{"formula": "orthorhombic LaCu2Sb2Se2O4", "sg": "#69", "case": "Ni dopant on a Cu site (Ni_Cu), site fraction 1/6", "xc": "rVV10", "remark": "doubtful: it relaxed to a cell whose proportions differ from the given one's by over 8%", "substitutional energy [eV]": 0.15}
{"formula": "hexagonal TiNb3S6", "sg": "#182", "case": "N dopant on a S site (N_S), site fraction 1/24", "xc": "PET-OMat-S (machine-learned potential)", "substitutional energy [eV]": 0.68}
{"formula": "Bi3SbSe3", "sg": "P21/m", "case": "As substituting for Bi (next to 1 Sb and 5 Se), 1 in 12", "xc": "HSE06", "remark": "doubtful: it includes the strain energy of another functional's geometry", "substitutional energy [eV]": 0.50}
{"formula": "orthorhombic SnGe5Si2", "sg": "#25", "case": "Pb dopant on a Sn site (Pb_Sn), site fraction 1/4", "xc": "r2SCAN+rVV10+SOC", "substitutional energy [eV]": 0.64}
{"formula": "triclinic La13Zn2", "sg": "#2", "case": "Ga dopant on a Zn site (Ga_Zn), site fraction 1/4", "xc": "r2SCAN", "substitutional energy [eV]": -0.62}
{"formula": "trigonal niobium digermanide", "sg": "#153", "case": "Mg dopant on a Ge site (Mg_Ge), site fraction 1/18", "xc": "PBEsol", "substitutional energy [eV]": 0.71}
{"formula": "HfCo2Al", "sg": "Fm-3m", "case": "Zr substituting for Hf, 1 in 8", "xc": "r2SCAN", "substitutional energy [eV]": 0.19}
{"formula": "ZrNi2Si2", "sg": "I4/mmm", "case": "Cu substituting for Ni, 1 in 10", "xc": "LDA", "remark": "doubtful: it includes the strain energy of another functional's geometry", "substitutional energy [eV]": 0.76}
{"formula": "LaCu4Ga6", "sg": "P-6m2", "case": "Si substituting for Ga (12-fold site), 1 in 18", "xc": "optB88-vdW", "remark": "doubtful: it includes the strain energy of another functional's geometry", "substitutional energy [eV]": 0.67}
{"formula": "MgBi2O6", "sg": "P42/mnm", "case": "N substituting for O (site 1 of 2), 1 in 24", "xc": "SevenNet-l3i5 (machine-learned potential)", "substitutional energy [eV]": 4.37}
{"formula": "rhombohedral K2TlGaF6", "sg": "#148", "case": "H dopant on a F site (H_F), site fraction 1/18", "xc": "HSE06", "substitutional energy [eV]": 4.39}
{"formula": "triclinic CdZn7S6Se2", "sg": "#1", "case": "As dopant on a Se site (As_Se) (next to 4 Zn), site fraction 1/4", "xc": "r2SCAN", "substitutional energy [eV]": 2.24}
{"formula": "orthorhombic InGa3P2As2", "sg": "#38", "case": "S dopant on an As site (S_As), site fraction 1/8", "xc": "r2SCAN+D3(BJ)", "substitutional energy [eV]": 0.27}
{"formula": "Ti5Si3", "sg": "P63/mcm", "case": "Au substituting for Ti (15-fold site), 1 in 20", "xc": "r2SCAN", "substitutional energy [eV]": 1.49}
{"formula": "hexagonal Hf6PtAl2", "sg": "#189", "case": "Zn dopant on an Al site (Zn_Al), site fraction 1/6", "xc": "PBEsol", "substitutional energy [eV]": 0.74}
{"formula": "tetragonal TaIrNiZn", "sg": "#119", "case": "Cu dopant on an Ir site (Cu_Ir), site fraction 1/8", "xc": "r2SCAN", "substitutional energy [eV]": 1.84}
{"formula": "trigonal palladium ditelluride", "sg": "#164", "case": "Se dopant on a Te site (Se_Te), site fraction 1/36", "xc": "HSE06", "remark": "doubtful: it includes the strain energy of another functional's geometry", "substitutional energy [eV]": 0.22}
{"formula": "tetragonal ScZrAl", "sg": "#107", "case": "Ta dopant on a Zr site (Ta_Zr), site fraction 1/9", "xc": "rMS-RPBEl", "remark": "doubtful: it includes the strain energy of another functional's geometry", "substitutional energy [eV]": 0.75}
{"formula": "AuCu I", "case": "Zn dopant on a Cu site (Zn_Cu), site fraction 1/16", "xc": "PET-OMat-S (machine-learned potential)", "substitutional energy [eV]": -0.35}
{"formula": "tetragonal TaRhNiZn", "sg": "#119", "case": "W dopant on a Ta site (W_Ta), site fraction 1/8", "xc": "SOGGA", "remark": "doubtful: it includes the strain energy of another functional's geometry", "substitutional energy [eV]": 1.31}
{"formula": "monoclinic ZrTi3Ge3Si5", "sg": "#3", "case": "Ga dopant on a Ge site (Ga_Ge) (next to 2 Ge, 7 Si, 3 Ti and 2 Zr), site fraction 1/9", "xc": "r2SCAN", "substitutional energy [eV]": 0.21}
{"formula": "tetragonal ZrTi2C3", "sg": "#139", "case": "N dopant on a C site (N_C) (next to 2 Ti and 4 Zr), site fraction 1/15", "xc": "r2SCAN+SOC", "substitutional energy [eV]": -2.47}
{"formula": "trigonal GaAl3PAs3", "sg": "#156", "case": "Sb dopant on a P site (Sb_P), site fraction 1/4", "xc": "LDA", "remark": "doubtful: it includes the strain energy of another functional's geometry", "substitutional energy [eV]": 1.12}
{"formula": "211 MAX phase Ti2AlC", "case": "Cr dopant on a Ti site (Cr_Ti), site fraction 1/16", "xc": "r2SCAN", "substitutional energy [eV]": 1.58}